CaCo2Si in R-3m was studied in r2SCAN meta-GGA, where its d_NN(Co–Si) equals 2.34 angstrom and its d_NN(Ca–Co) equals 2.75 angstrom.